DFT results

PBEsol ΔSCF on HSE06 geometries predicts that an N atom (bonded to 4 Ga at 1.94 to 1.99 Å; 3.1 Å from the defect's centre; 6.0 Å into the GaN from the interface at the N face (000-1) of GaN) at an N vacancy (charge 0; spin moment 1 μB; 6.0 Å into the GaN from the interface at the N face (000-1) of GaN) in a stack of Si3N4/GaN system (polar GaN orientations) (remark: atoms' shifts narrowly missed their lab check; one small model of the interface) has an initial-state contribution to the N 1s core-level shift relative to the mean line position inside defect-free GaN of 0.10 eV and a screening contribution to the N 1s core-level shift, referenced to the average inside the GaN without the defect of -0.11 eV.
r²SCAN with semicore states predicts that an O atom (bonded to 3 Ga and 1 Zn at 1.83 to 2.24 Å) in amorphous 1:4:1 indium-gallium-zinc oxide (defect-free, quenched sample 8) (remark: such values missed their lab check; a learned potential made the glass) has a nuclear quadrupole coupling constant C_Q of ¹⁷O of -2.88 MHz.
PBEsol on HSE06 geometries gives a Sn–Au defect pair (Sn(Si)–Au(Si)) in diamond cubic Si (Fd-3m) (charge 0, spin 1/2, about Cs symmetry, nucleus: Si with 4 Si at 2.36 Å, 3.82 Å from the atom with the most spin, mean of 2 alike) a N↑ − N↓ in the atom's Voronoi cell of 0.030 electrons.
PBE0-D3(BJ)//ωB97X-D3(BJ) gives the reactant complex of the gas-phase protolysis MoOCl3 + HCOOH → MoO(HCOO)Cl2 + HCl (doublet) (remark: not checked against measurements) a relative enthalpy ΔH at 298 K (isolated reactants taken as zero) of -88.0 kJ mol⁻¹.